Relaxed structures from a DFT study of an N vacancy near the interface of Si2N2O on Si(001)

They can include metastable forms and reference structures, such as a clean host or a free molecule. Learned potentials proposed many of the starting structures, and made any amorphous part.

A periodic cell (H8N49O25Si161, charge +1), relaxed in r2SCAN:
243
Lattice="11.5491 0 0 0 11.5491 0 -0.0578 0.2343 28.0609" pbc="T T T"
O 7.382 7.515 0.091
N 11.323 0.25 0.152
N 3.497 3.347 0.361
Si 6.536 11.471 0.647
Si 9.492 3.904 0.71
Si 1.381 0.34 0.882
Si 5.103 3.694 0.924
Si 5.926 7.623 0.885
Si 1.354 7.758 0.93
Si 9.697 0.093 0.97
Si 10.472 7.795 0.997
Si 2.067 4.021 1.15
Si 1.895 9.808 2.034
Si 5.808 1.793 2.093
Si 9.623 5.852 2.08
Si 5.965 9.642 2.096
Si 9.519 2.051 2.241
Si 5.606 5.694 2.191
Si 9.755 9.669 2.244
Si 1.668 2.077 2.414
Si 1.921 5.97 2.38
Si 3.896 9.743 3.375
Si 3.805 1.898 3.483
Si 7.652 5.787 3.457
Si 7.618 1.967 3.585
Si 11.469 5.754 3.604
Si 7.787 9.605 3.57
Si 0.088 9.735 3.614
Si 11.351 2.023 3.739
Si 3.836 5.909 3.688
Si 3.834 3.86 4.871
Si 7.667 3.908 4.904
Si 7.679 7.684 4.91
Si 11.526 7.747 4.915
Si 3.863 7.875 4.911
Si 3.825 11.575 4.886
Si 7.695 11.563 4.914
Si 11.503 0.057 5.015
Si 11.466 3.923 5.054
Si 1.923 3.867 6.271
Si 5.74 3.908 6.26
Si 9.534 3.903 6.35
Si 9.598 7.72 6.298
Si 1.918 7.756 6.266
Si 5.763 7.772 6.296
Si 1.919 11.595 6.295
Si 5.753 11.584 6.261
Si 9.571 11.568 6.343
Si 5.758 1.978 7.623
Si 1.929 5.8 7.613
Si 5.728 5.814 7.645
Si 1.889 9.665 7.65
Si 1.915 1.969 7.654
Si 9.572 1.962 7.682
Si 9.575 5.811 7.699
Si 9.567 9.64 7.686
Si 5.751 9.687 7.66
Si 3.837 1.987 9
Si 7.65 1.964 9.038
Si 11.525 1.964 9.005
Si 0.002 5.768 8.99
Si 3.811 5.785 9.019
Si 7.639 5.801 9.045
Si 11.522 9.648 9.018
Si 3.817 9.672 9.015
Si 7.643 9.668 9.05
Si -0.004 7.687 10.334
Si 3.81 7.719 10.341
Si -0.012 3.865 10.407
Si 3.804 3.87 10.422
Si 7.652 3.868 10.434
Si 7.631 7.73 10.386
Si 3.821 11.627 10.359
Si 7.641 11.598 10.409
Si 11.522 11.595 10.361
Si 1.902 0.104 11.72
Si 1.907 7.715 11.712
Si 5.696 7.686 11.731
Si 9.609 7.695 11.66
Si 9.6 11.577 11.715
Si 5.713 3.836 11.805
Si 1.885 3.857 11.829
Si 9.61 3.861 11.78
Si 5.704 11.607 11.77
Si 5.655 9.629 13.028
Si 9.642 9.609 12.994
Si 1.896 9.695 12.978
Si 9.609 1.904 13.135
Si 1.913 5.83 13.14
Si 5.727 5.771 13.133
Si 9.588 5.833 13.089
Si 1.867 1.931 13.248
Si 5.692 1.936 13.237
Si 7.654 9.524 14.205
Si 11.507 5.958 14.446
Si 3.726 9.626 14.409
Si 0.028 9.753 14.354
Si 7.7 1.896 14.504
Si 3.836 5.733 14.545
Si 7.667 5.751 14.469
Si 11.455 1.918 14.62
Si 3.77 1.873 14.691
Si 7.639 11.35 15.597
Si 11.436 4.017 15.737
Si 7.619 7.736 15.719
Si 3.801 7.73 15.801
Si 0.078 7.962 15.8
Si 7.771 3.844 15.875
Si 3.777 3.859 16.044
Si 3.734 11.37 15.988
Si 11.433 11.452 15.988
Si 9.574 8.218 16.888
Si 5.835 10.697 16.916
Si 5.702 8.196 17.068
Si 5.861 3.648 17.214
Si 1.689 4.283 17.158
Si 9.352 11.118 17.166
Si 9.681 4.359 17.268
Si 1.95 7.476 17.263
Si 1.762 11.155 17.446
N 1.523 5.864 17.803
O 9.287 1.007 18.008
N 9.107 9.578 18.045
N 6.072 2.209 18.29
H 10.027 3.334 18.274
Si 9.688 6.533 18.394
O 1.366 3.396 18.495
O 5.376 7.34 18.472
N 6.304 4.711 18.584
Si 6.165 0.521 18.738
N 1.95 0.753 18.74
N 1.955 7.945 19.004
N 8.221 7.146 19.078
Si 1.572 9.609 19.312
Si 5.561 6.018 19.397
Si 1.019 6.433 19.363
Si 8.871 1.508 19.48
Si 1.741 2.248 19.531
Si 6.643 3.304 19.501
Si 8.331 8.838 19.46
N 10.939 6.918 19.592
N 4.87 11.243 19.651
Si 3.325 0.37 19.808
N 7.518 0.518 19.883
H 7.955 6.68 19.939
O 0.062 9.576 19.918
N 8.238 3.058 19.977
N 4.144 5.242 19.983
O 6.868 9.414 19.955
N 3.391 2.107 20.077
O 10.167 1.275 20.433
Si 10.877 8.311 20.647
N 2.496 10.491 20.568
Si 4.132 3.507 20.7
N 1.381 5.513 20.744
O 6.341 6.469 20.834
Si 5.598 10.08 20.755
O 5.727 3.225 20.858
N 9.276 8.753 20.921
N 0.822 2.625 21.004
Si 3.029 5.633 21.189
N 4.856 8.624 21.481
Si 7.538 0.374 21.592
Si 10.851 2.177 21.606
Si 8.417 3.307 21.694
O 10.022 3.58 21.816
Si 1.354 4.069 21.777
N 3.065 4.057 21.876
N 6.083 11.162 22.018
H 7.652 4.457 22.148
Si 6.059 7.422 22.119
O 0.097 8.18 22.104
Si 2.415 10.816 22.225
Si 3.453 8.305 22.296
N 8.783 11.012 22.29
Si 8.769 9.329 22.443
O 3.63 0.284 22.456
N 8.061 1.8 22.498
N 3.072 6.715 22.529
N 7.266 8.485 22.755
O 1.102 11.421 22.89
Si 5.099 0.393 23.151
N 10.778 1.474 23.199
N 2.759 9.459 23.208
N 5.158 2.097 23.35
Si 9.172 0.743 23.396
H 6.056 2.554 23.443
N 0.84 4.357 23.43
N 5.407 6.41 23.466
Si 11.167 8.1 23.682
H 6.909 8.785 23.663
Si 0.827 1.145 23.878
N 2.223 2.174 23.932
O 7.952 6.068 23.857
N 10.551 6.545 23.912
N 9.826 9.175 23.856
Si 3.801 5.997 24.023
Si 3.887 2.649 24.312
Si 11.332 5.153 24.429
N 3.511 4.359 24.452
Si 6.546 5.971 24.633
Si 1.899 3.722 24.661
Si 9.229 5.977 24.803
N 0.912 8.263 24.831
Si 2.16 9.492 24.83
N 5.275 11.4 24.753
N 8.531 11.566 24.871
N 9.892 4.389 24.997
H 5.194 10.433 25.036
O 6.542 4.468 25.219
Si 9.263 10.051 25.24
H 1.667 10.789 25.155
O 0.568 0.825 25.446
N 3.238 6.86 25.399
O 6.458 7.132 25.773
N 0.679 5.576 25.875
Si 1.525 7.018 25.874
O 3.42 9.375 25.894
N 4.13 2.112 25.969
Si 5.394 0.976 26.051
N 6.851 1.944 26.111
O 8.136 9.188 26.051
O 8.934 6.691 26.23
O 10.468 10.525 26.23
Si 8.252 0.978 26.345
N 9.777 1.759 26.29
N 1.642 3.286 26.321
Si 9.757 3.456 26.422
Si 10.982 0.526 26.53
Si 6.869 3.609 26.592
Si 7.733 7.726 26.6
Si 3.552 7.962 26.71
Si 2.936 2.462 27.145
N 8.364 3.889 27.343
Si 0.795 4.447 27.262
N 1.985 7.661 27.407
O 5.456 11.625 27.413
O 5.772 4.216 27.568
H 10.034 8.179 27.638
N 10.783 3.994 27.674
O 2.395 1.034 27.766
O 4.735 7.986 27.759
N 8.142 0.279 27.975

A periodic cell (H8N49O25Si161, charge +1), relaxed in r2SCAN:
243
Lattice="11.5491 0 0 0 11.5491 0 -0.0578 0.2343 28.0609" pbc="T T T"
O 7.358 7.482 0.095
N 11.326 0.234 0.168
N 3.5 3.342 0.367
Si 9.491 3.911 0.716
Si 6.539 11.487 0.672
Si 1.382 0.34 0.892
Si 5.103 3.705 0.923
Si 5.892 7.636 0.856
Si 1.369 7.777 0.904
Si 9.701 0.098 0.984
Si 10.48 7.806 0.99
Si 2.073 4.029 1.148
Si 1.899 9.812 2.042
Si 5.814 1.811 2.106
Si 9.624 5.868 2.079
Si 5.964 9.644 2.097
Si 5.587 5.715 2.182
Si 9.525 2.061 2.25
Si 9.758 9.671 2.251
Si 1.671 2.088 2.416
Si 1.924 5.988 2.366
Si 7.645 5.809 3.446
Si 3.901 9.752 3.381
Si 3.808 1.911 3.487
Si 7.625 1.982 3.593
Si 11.474 5.771 3.598
Si 7.787 9.61 3.57
Si 0.092 9.742 3.619
Si 11.357 2.037 3.745
Si 3.829 5.924 3.691
Si 3.835 3.875 4.871
Si 7.67 3.93 4.898
Si 7.683 7.695 4.915
Si 11.532 7.758 4.92
Si 3.868 7.888 4.918
Si 3.83 11.588 4.889
Si 7.698 11.572 4.912
Si 11.509 0.068 5.016
Si 11.475 3.942 5.051
Si 1.925 0.059 6.297
Si 1.928 3.883 6.273
Si 5.744 3.925 6.255
Si 9.539 3.925 6.342
Si 9.603 7.735 6.302
Si 1.924 7.772 6.274
Si 5.77 7.788 6.305
Si 5.759 11.598 6.262
Si 9.575 11.582 6.341
Si 5.763 1.997 7.618
Si 1.939 5.813 7.616
Si 5.737 5.826 7.647
Si 1.921 1.983 7.654
Si 9.578 1.982 7.673
Si 9.584 5.825 7.7
Si 1.898 9.684 7.657
Si 5.763 9.707 7.669
Si 9.574 9.659 7.69
Si 3.845 2.003 8.997
Si 7.657 1.987 9.03
Si 11.528 1.981 9
Si 0.011 5.78 8.989
Si 3.822 5.798 9.021
Si 7.649 5.814 9.046
Si -0.019 9.67 9.023
Si 3.828 9.695 9.022
Si 7.657 9.696 9.062
Si 0.005 7.701 10.328
Si 3.826 7.735 10.338
Si 3.834 0.104 10.368
Si 7.657 0.089 10.417
Si -0.004 3.877 10.406
Si 3.814 3.881 10.422
Si 7.661 3.881 10.437
Si 7.642 7.744 10.379
Si -0.02 11.62 10.366
Si 1.91 0.139 11.725
Si 1.918 7.733 11.699
Si 5.713 7.704 11.727
Si 9.62 7.707 11.652
Si 9.614 11.623 11.732
Si 5.72 0.098 11.779
Si 5.721 3.846 11.809
Si 1.894 3.863 11.825
Si 9.623 3.863 11.785
Si 9.628 9.631 12.969
Si 1.906 9.716 12.956
Si 5.684 9.655 13.009
Si 1.93 5.843 13.119
Si 5.747 5.785 13.126
Si 9.572 5.839 13.076
Si 9.652 1.939 13.189
Si 1.888 1.958 13.276
Si 5.711 1.968 13.271
Si 7.663 9.528 14.216
Si 0.017 9.812 14.297
Si 11.514 5.93 14.407
Si 3.751 9.675 14.363
Si 7.727 1.916 14.534
Si 3.844 5.734 14.527
Si 7.674 5.745 14.481
Si 3.78 1.919 14.732
Si 11.513 1.975 14.7
Si 7.657 11.354 15.604
Si 7.573 7.724 15.724
Si 3.797 7.771 15.726
Si 11.453 7.984 15.671
Si -0.019 4.11 15.849
Si 7.817 3.861 15.913
Si 3.781 11.378 15.978
Si 11.443 11.439 15.998
Si 3.809 3.927 16.1
Si 1.807 7.51 16.924
Si 9.503 8.194 16.922
Si 5.856 10.679 16.922
Si 5.658 8.17 17.09
Si 5.901 3.654 17.242
Si 9.356 11.108 17.183
Si 9.729 4.389 17.331
Si 1.787 4.484 17.313
Si 1.81 11.121 17.398
O 9.304 0.994 18.019
N 1.659 6.141 17.988
N 9.084 9.57 18.047
N 6.096 2.191 18.28
H 10.08 3.33 18.298
O 5.322 7.265 18.447
O 1.44 3.473 18.545
Si 9.758 6.556 18.468
N 1.954 0.742 18.648
N 6.319 4.693 18.623
Si 6.179 0.5 18.746
N 8.262 7.141 19.115
Si 5.516 5.973 19.433
Si 8.875 1.468 19.502
Si 1.732 2.229 19.516
Si 6.661 3.27 19.517
Si 8.303 8.842 19.487
Si 1.121 6.546 19.647
N 11.035 7.047 19.603
Si 1.672 9.533 19.556
N 4.873 11.229 19.616
Si 3.345 0.38 19.743
N 7.521 0.485 19.886
H 7.922 6.666 19.947
O 6.827 9.396 19.927
O 0.08 9.65 19.89
N 3.392 2.077 20.02
N 8.259 3.026 19.976
N 4.116 5.141 19.991
N 2.129 7.949 20.217
O 10.157 1.196 20.454
N 2.515 10.646 20.581
Si 4.142 3.438 20.7
Si 10.874 8.419 20.675
N 1.346 5.342 20.784
O 6.277 6.475 20.836
Si 5.533 10.025 20.758
O 5.736 3.148 20.861
N 9.258 8.81 20.927
N 0.821 2.515 21.003
Si 3.01 5.497 21.233
N 4.74 8.605 21.412
Si 7.508 0.349 21.605
Si 10.848 2.093 21.627
Si 8.436 3.282 21.698
Si 3.081 8.165 21.75
O 10.047 3.521 21.805
Si 1.35 3.941 21.82
N 3.067 3.918 21.892
N 6.041 11.148 21.996
H 7.689 4.453 22.129
Si 5.914 7.463 22.107
O 0.004 8.23 22.144
Si 2.411 10.798 22.259
N 8.735 10.993 22.334
N 8.047 1.784 22.498
N 3.061 6.626 22.484
Si 8.705 9.309 22.473
O 3.615 0.199 22.671
N 7.181 8.494 22.725
O 1.072 11.456 22.822
N 2.587 9.275 22.945
Si 5.125 0.342 23.212
N 10.754 1.443 23.24
Si 9.144 0.727 23.424
N 5.165 2.055 23.373
H 6.052 2.538 23.439
N 0.818 4.295 23.455
N 5.378 6.406 23.461
H 6.806 8.831 23.615
Si 11.113 8.086 23.714
Si 0.822 1.1 23.9
O 7.938 6.072 23.851
N 10.533 6.512 23.911
N 9.75 9.136 23.899
N 2.207 2.144 23.963
Si 3.768 6.003 23.979
Si 3.882 2.63 24.308
N 3.5 4.34 24.442
Si 11.318 5.127 24.437
Si 6.521 5.973 24.61
Si 2.208 9.367 24.611
Si 1.898 3.696 24.68
Si 9.207 5.958 24.803
N 0.889 8.229 24.816
N 5.38 11.37 24.807
H 1.803 10.709 24.905
N 8.517 11.567 24.904
N 9.873 4.369 25.01
H 5.21 10.419 25.108
O 6.546 4.47 25.219
Si 9.215 10.038 25.274
N 3.201 6.806 25.398
O 0.581 0.72 25.46
O 3.468 9.31 25.707
O 6.433 7.117 25.772
N 0.655 5.565 25.891
Si 1.507 7.008 25.873
N 4.13 2.095 25.974
Si 5.41 0.979 26.073
N 6.859 1.955 26.139
O 8.084 9.193 26.095
O 8.918 6.693 26.225
N 9.793 1.745 26.313
N 1.634 3.265 26.341
O 10.422 10.497 26.273
Si 8.256 0.984 26.369
Si 9.759 3.442 26.438
Si 10.981 0.485 26.543
Si 6.871 3.624 26.594
Si 7.702 7.709 26.598
Si 3.553 7.967 26.638
Si 2.941 2.449 27.15
Si 0.79 4.44 27.267
N 8.366 3.887 27.359
N 1.99 7.706 27.382
O 5.446 11.654 27.456
O 5.778 4.235 27.576
H 10.019 8.181 27.639
N 10.784 3.985 27.693
O 4.718 8.041 27.721
O 2.404 1.026 27.787
N 8.141 0.29 28.003

A periodic cell (H8N49O25Si161, net moment 1 μB), relaxed in r2SCAN:
243
Lattice="11.5491 0 0 0 11.5491 0 -0.0578 0.2343 28.0609" pbc="T T T"
O 7.368 7.465 0.11
N 11.332 0.217 0.162
N 3.507 3.329 0.355
Si 9.493 3.898 0.708
Si 6.546 11.474 0.666
Si 1.383 0.329 0.895
Si 5.106 3.695 0.914
Si 5.901 7.627 0.862
Si 1.371 7.769 0.898
Si 9.708 0.098 0.98
Si 10.481 7.818 0.992
Si 2.079 4.023 1.129
Si 1.901 9.814 2.042
Si 5.817 1.811 2.105
Si 9.624 5.874 2.066
Si 5.967 9.647 2.1
Si 5.589 5.712 2.182
Si 9.528 2.066 2.251
Si 9.764 9.685 2.259
Si 1.671 2.095 2.41
Si 1.923 5.985 2.357
Si 7.649 5.836 3.439
Si 3.902 9.784 3.377
Si 3.808 1.939 3.484
Si 7.625 2.011 3.59
Si 11.473 5.8 3.591
Si 7.789 9.647 3.573
Si 0.097 9.777 3.621
Si 11.361 2.07 3.743
Si 3.828 5.951 3.681
Si 3.833 0.076 4.892
Si 7.699 0.064 4.92
Si 3.832 3.91 4.868
Si 7.672 3.967 4.896
Si 7.686 7.731 4.909
Si 11.536 7.794 4.912
Si 3.866 7.924 4.906
Si 11.512 0.11 5.021
Si 11.476 3.98 5.048
Si 5.742 3.984 6.247
Si 1.927 0.12 6.303
Si 5.759 0.111 6.269
Si 9.577 0.098 6.348
Si 1.928 3.941 6.271
Si 9.542 3.985 6.337
Si 1.925 7.829 6.266
Si 5.767 7.847 6.288
Si 9.607 7.797 6.29
Si 5.762 2.07 7.622
Si 1.94 5.88 7.61
Si 5.731 5.897 7.63
Si 1.922 2.052 7.659
Si 9.579 2.058 7.68
Si 9.592 5.897 7.685
Si 1.898 9.743 7.654
Si 9.577 9.72 7.687
Si 5.761 9.765 7.662
Si -0.019 2.075 9.007
Si 3.846 2.097 9.004
Si 7.655 2.101 9.035
Si 0.013 5.872 8.982
Si 3.821 5.887 9.012
Si 7.649 5.916 9.011
Si -0.019 9.748 9.021
Si 3.828 9.771 9.018
Si 7.655 9.774 9.053
Si 0.007 7.789 10.335
Si 3.82 7.819 10.342
Si -0.015 0.158 10.356
Si 3.838 0.187 10.356
Si 7.66 0.184 10.383
Si -0.002 3.985 10.406
Si 3.814 3.989 10.425
Si 7.658 4.027 10.426
Si 7.641 7.823 10.373
Si 1.917 0.238 11.712
Si 5.738 0.207 11.748
Si 9.606 0.176 11.704
Si 1.916 7.844 11.716
Si 5.71 7.797 11.725
Si 9.614 7.8 11.651
Si 1.893 4.008 11.833
Si 5.724 4.022 11.81
Si 9.615 4.029 11.774
Si 9.629 9.736 12.942
Si 1.914 9.833 12.97
Si 5.712 9.762 12.974
Si 9.626 2.08 13.105
Si 9.608 5.977 13.134
Si 1.895 2.083 13.23
Si 5.752 2.11 13.189
Si 5.684 5.935 13.204
Si 1.914 5.978 13.165
Si 7.675 9.601 14.205
Si 3.806 9.819 14.335
Si -0.008 9.932 14.281
Si 7.735 2.007 14.503
Si 7.662 5.852 14.493
Si -0.011 6.163 14.518
Si 3.845 2.132 14.622
Si 11.468 2.157 14.589
Si 3.765 5.975 14.664
Si 7.672 11.434 15.576
Si 11.505 4.226 15.793
Si 7.614 7.817 15.757
Si 0.072 8.222 15.821
Si 3.879 11.637 15.817
Si 7.793 3.939 15.895
Si 3.693 8.048 15.872
Si 11.408 11.68 15.856
Si 3.766 4.037 16.093
Si 9.587 8.296 16.928
Si 5.859 10.751 16.876
Si 1.859 11.347 17.019
Si 5.654 8.221 17.098
Si 5.865 3.667 17.241
Si 1.896 8.956 17.2
Si 9.376 11.181 17.16
Si 9.715 4.452 17.295
Si 1.696 4.477 17.386
O 9.265 1.061 17.996
N 1.561 5.963 18.085
N 9.108 9.656 18.053
N 6.083 2.193 18.266
H 10.045 3.385 18.259
O 1.354 3.216 18.397
Si 9.788 6.59 18.444
O 5.319 7.258 18.437
N 1.925 0.538 18.6
N 6.298 4.686 18.629
Si 6.152 0.492 18.731
N 8.266 7.189 19.032
Si 1.698 2.062 19.441
Si 5.462 5.952 19.429
Si 8.836 1.461 19.495
Si 6.638 3.26 19.516
Si 8.326 8.868 19.469
Si 1.088 6.365 19.639
Si 1.723 9.227 19.588
N 4.871 11.149 19.583
Si 3.307 0.227 19.675
N 10.998 6.924 19.679
H 7.869 6.691 19.824
N 7.492 0.47 19.876
O 6.837 9.365 19.935
O 0.138 9.504 19.899
N 3.357 1.951 19.96
N 8.238 3.016 19.986
N 4.087 5.075 20.009
N 2.137 7.727 20.343
O 10.106 1.125 20.441
N 2.55 10.455 20.54
Si 4.097 3.331 20.655
Si 10.879 8.321 20.692
Si 5.515 9.956 20.744
O 5.697 3.067 20.841
O 6.276 6.422 20.822
N 1.298 5.205 20.852
N 9.272 8.779 20.921
N 0.816 2.37 20.974
Si 2.964 5.396 21.257
N 4.74 8.524 21.429
Si 7.488 0.298 21.591
Si 10.839 1.995 21.602
Si 8.439 3.233 21.706
O 10.055 3.432 21.806
Si 1.343 3.795 21.809
Si 3.085 8.031 21.798
N 3.061 3.789 21.888
N 6.027 11.083 21.982
Si 5.924 7.397 22.104
H 7.706 4.402 22.17
O -0.002 8.177 22.173
Si 2.416 10.676 22.212
N 8.706 10.935 22.336
N 8.036 1.729 22.495
N 3.06 6.498 22.54
Si 8.707 9.251 22.464
O 3.601 11.654 22.639
N 7.192 8.425 22.726
O 1.081 11.35 22.79
N 2.603 9.181 22.965
Si 5.103 0.261 23.194
N 10.754 1.341 23.218
Si 9.132 0.665 23.41
N 5.162 1.969 23.373
H 6.049 2.456 23.38
N 0.799 4.164 23.465
N 5.393 6.343 23.476
H 6.81 8.775 23.607
Si 11.119 8.039 23.733
Si 0.827 0.995 23.868
O 7.961 6.04 23.882
N 10.554 6.459 23.928
N 9.749 9.088 23.91
N 2.215 2.038 23.97
Si 3.784 5.912 24.004
Si 3.884 2.554 24.295
N 3.493 4.252 24.45
Si 11.33 5.057 24.425
Si 6.538 5.925 24.619
Si 2.22 9.315 24.616
Si 1.892 3.591 24.672
Si 9.231 5.919 24.829
N 0.894 8.188 24.842
N 5.363 11.306 24.802
H 1.84 10.666 24.903
N 8.515 11.521 24.907
N 9.877 4.323 25.02
H 5.184 10.361 25.117
O 6.557 4.416 25.213
Si 9.209 9.991 25.276
O 0.57 0.638 25.437
N 3.219 6.728 25.428
O 3.478 9.249 25.715
O 6.443 7.048 25.804
N 0.66 5.515 25.887
Si 1.518 6.954 25.877
N 4.136 2.043 25.976
Si 5.413 0.926 26.056
N 6.861 1.91 26.135
O 8.072 9.15 26.097
N 9.798 1.703 26.312
N 1.625 3.198 26.345
O 8.942 6.661 26.252
O 10.401 10.451 26.297
Si 8.26 0.944 26.359
Si 9.765 3.398 26.442
Si 10.98 0.438 26.533
Si 6.875 3.579 26.589
Si 7.711 7.666 26.609
Si 3.564 7.909 26.645
Si 2.952 2.413 27.147
Si 0.794 4.395 27.252
N 8.369 3.844 27.36
N 1.998 7.661 27.39
O 5.458 11.614 27.452
O 5.791 4.21 27.572
H 10.012 8.207 27.646
N 10.788 3.949 27.698
O 4.724 8.017 27.733
O 2.425 0.997 27.807
N 8.147 0.272 28.008

A periodic cell (H8N49O25Si161, charge -1), relaxed in r2SCAN:
243
Lattice="11.5491 0 0 0 11.5491 0 -0.0578 0.2343 28.0609" pbc="T T T"
O 7.374 7.507 0.106
N 11.323 0.238 0.175
N 3.503 3.347 0.368
Si 9.494 3.917 0.724
Si 6.536 11.49 0.675
Si 1.381 0.343 0.895
Si 5.105 3.708 0.928
Si 5.908 7.636 0.873
Si 1.374 7.776 0.911
Si 9.699 0.099 0.991
Si 10.485 7.809 0.993
Si 2.075 4.032 1.151
Si 1.899 9.814 2.039
Si 5.812 1.812 2.106
Si 9.626 5.871 2.083
Si 5.962 9.649 2.101
Si 5.596 5.713 2.191
Si 9.523 2.063 2.253
Si 9.756 9.672 2.252
Si 1.669 2.091 2.416
Si 1.924 5.987 2.371
Si 3.895 9.751 3.378
Si 3.804 1.913 3.486
Si 7.649 5.807 3.453
Si 7.622 1.982 3.593
Si 11.475 5.771 3.6
Si 7.785 9.611 3.571
Si 0.093 9.741 3.615
Si 11.357 2.037 3.744
Si 3.83 5.924 3.691
Si 3.829 3.875 4.871
Si 7.669 3.927 4.902
Si 7.679 7.696 4.916
Si 11.53 7.758 4.918
Si 3.861 7.889 4.916
Si 3.821 11.586 4.882
Si 7.694 11.571 4.912
Si 11.508 0.065 5.01
Si 11.472 3.941 5.051
Si 1.92 0.056 6.296
Si 1.923 3.883 6.275
Si 5.738 3.924 6.253
Si 9.539 3.921 6.342
Si 9.601 7.734 6.299
Si 1.919 7.771 6.274
Si 5.761 7.787 6.299
Si 5.747 11.592 6.25
Si 9.577 11.577 6.331
Si 5.749 1.986 7.601
Si 1.93 5.813 7.619
Si 5.726 5.828 7.64
Si 1.914 1.979 7.652
Si 9.58 1.973 7.661
Si 9.578 5.825 7.695
Si 1.89 9.682 7.658
Si 5.748 9.707 7.659
Si 9.571 9.658 7.683
Si 3.839 1.999 8.994
Si 7.649 1.968 8.993
Si 11.523 1.979 9.001
Si 0 5.783 8.992
Si 3.814 5.799 9.021
Si 7.638 5.813 9.031
Si 3.819 9.69 9.024
Si 7.646 9.692 9.041
Si 11.521 9.667 9.025
Si -0.006 7.703 10.336
Si 3.814 7.733 10.344
Si 3.824 0.1 10.368
Si -0.015 3.876 10.405
Si 3.805 3.879 10.416
Si 7.643 3.857 10.384
Si 7.632 7.748 10.363
Si 7.648 11.631 10.392
Si 11.523 11.618 10.368
Si 9.596 7.699 11.645
Si 1.902 0.137 11.731
Si 9.576 3.854 11.733
Si 1.907 7.721 11.71
Si 5.713 7.692 11.716
Si 9.594 11.611 11.717
Si 5.732 3.839 11.771
Si 1.887 3.885 11.822
Si 5.723 11.64 11.764
Si 9.546 5.806 13.03
Si 5.679 9.649 12.995
Si 9.624 9.626 12.967
Si 1.903 9.712 12.963
Si 9.613 1.945 13.145
Si 5.74 5.761 13.092
Si 5.697 1.97 13.242
Si 1.917 5.844 13.151
Si 1.872 1.973 13.264
Si 7.654 9.531 14.216
Si 0.007 9.789 14.304
Si 11.457 5.936 14.377
Si 3.76 9.667 14.367
Si 7.705 1.933 14.522
Si 3.864 5.769 14.523
Si 7.661 5.758 14.454
Si 11.46 2.014 14.649
Si 3.78 1.936 14.714
Si 11.49 7.93 15.646
Si 7.618 11.367 15.599
Si 7.587 7.731 15.734
Si 3.828 7.772 15.726
Si 11.506 4.116 15.821
Si 7.799 3.886 15.908
Si 11.405 11.503 15.92
Si 3.742 11.401 15.956
Si 3.782 3.944 16.069
Si 1.829 6.98 16.572
Si 9.549 8.217 16.888
Si 5.818 10.686 16.924
Si 5.662 8.185 17.076
Si 9.35 11.14 17.141
Si 5.864 3.652 17.213
Si 9.723 4.42 17.316
Si 1.764 4.517 17.257
Si 1.736 11.219 17.324
O 9.283 1.01 18.014
N 9.142 9.61 18.032
N 1.677 6.079 18.079
O 1.629 9.762 18.158
N 6.063 2.194 18.281
H 10.044 3.361 18.297
O 1.432 3.475 18.511
Si 9.794 6.61 18.471
O 5.341 7.284 18.452
N 1.919 0.757 18.634
N 6.29 4.694 18.608
Si 6.125 0.504 18.747
N 8.311 7.198 19.153
Si 5.499 5.978 19.417
Si 8.843 1.482 19.489
Si 1.726 2.247 19.475
Si 6.63 3.278 19.503
Si 8.367 8.901 19.473
N 11.084 7.126 19.592
N 4.819 11.209 19.642
Si 3.27 0.353 19.747
Si 1.15 6.551 19.653
Si 1.452 9.474 19.769
N 7.485 0.506 19.89
N 3.369 2.06 20.035
N 8.232 3.039 19.973
N 4.107 5.147 20.011
H 7.944 6.721 19.971
O 6.876 9.418 19.965
N 2.158 7.936 20.282
O 10.122 1.207 20.458
Si 11.029 8.534 20.642
N 2.383 10.672 20.63
Si 4.119 3.431 20.691
N 1.327 5.353 20.825
O 6.278 6.463 20.826
Si 5.544 10.026 20.756
O 5.716 3.147 20.859
N 9.396 8.969 20.87
N 0.807 2.519 20.994
Si 2.997 5.5 21.249
N 4.767 8.609 21.433
Si 7.491 0.37 21.605
Si 10.835 2.112 21.612
Si 8.415 3.3 21.684
O 10.026 3.535 21.803
Si 1.342 3.942 21.812
Si 3.105 8.16 21.775
N 3.059 3.914 21.902
N 6.038 11.148 22.006
H 7.674 4.472 22.124
Si 5.951 7.464 22.087
O 0.028 8.262 22.177
Si 2.4 10.801 22.302
N 8.721 11.027 22.347
Si 8.769 9.342 22.426
N 8.027 1.809 22.506
N 3.077 6.621 22.512
O 3.607 0.211 22.685
N 7.272 8.454 22.675
O 1.058 11.422 22.907
N 2.63 9.279 22.986
Si 5.121 0.341 23.214
N 10.748 1.463 23.236
Si 9.131 0.758 23.422
N 5.169 2.052 23.388
H 6.054 2.541 23.415
N 0.816 4.293 23.465
N 5.406 6.422 23.469
H 6.989 8.681 23.631
Si 11.133 8.113 23.73
Si 0.808 1.117 23.913
O 7.958 6.08 23.877
N 10.551 6.537 23.937
N 9.769 9.17 23.894
N 2.206 2.145 23.976
Si 3.79 6.006 23.984
Si 3.882 2.632 24.307
Si 11.331 5.14 24.443
N 3.511 4.342 24.451
Si 6.536 5.976 24.619
Si 2.237 9.378 24.644
Si 1.904 3.702 24.679
Si 9.227 5.977 24.824
N 0.904 8.25 24.846
N 5.381 11.374 24.813
N 8.516 11.59 24.91
N 9.885 4.386 25.023
H 1.844 10.72 24.963
H 5.243 10.418 25.111
O 6.551 4.473 25.225
Si 9.214 10.059 25.263
N 3.218 6.803 25.411
O 0.571 0.741 25.475
O 3.494 9.307 25.745
O 6.448 7.113 25.792
N 0.662 5.578 25.903
Si 1.522 7.016 25.881
N 4.129 2.098 25.979
Si 5.409 0.983 26.073
O 8.084 9.2 26.08
N 6.856 1.963 26.155
O 8.936 6.71 26.247
N 9.788 1.759 26.331
N 1.637 3.275 26.344
O 10.41 10.511 26.281
Si 8.254 0.994 26.376
Si 9.762 3.457 26.446
Si 10.973 0.496 26.552
Si 6.873 3.632 26.602
Si 7.714 7.723 26.608
Si 3.57 7.954 26.656
Si 2.94 2.455 27.151
Si 0.796 4.449 27.27
N 8.368 3.901 27.364
N 2.006 7.697 27.397
O 5.445 11.656 27.457
O 5.779 4.247 27.581
H 10.029 8.195 27.642
N 10.788 3.996 27.701
O 4.731 8.019 27.741
O 2.401 1.033 27.788
N 8.139 0.292 28.008
